Calculated properties

| compound | method | remark | calculated Tauc gap [eV] |
|---|---|---|---|
| melt-quenched amorphous In–Ge–Se (20 at.% In, 27 at.% Ge and 53 at.% Se) | r2SCAN with HSE06's shift | a learned potential made the glass; this method failed a lab check: Tauc gap, between like materials | 0.892 |